As7Re3 (Im-3m) was studied in DFT-r2SCAN, where its E_form equals -0.08 eV/atom. Experimentally, As7Re3 (Im-3m) has a formation enthalpy of -22.8 kcal/mol (298 K). RaMnO2 (P41212) was studied in r²SCAN+U, where its E_form equals -2.25 eV/atom.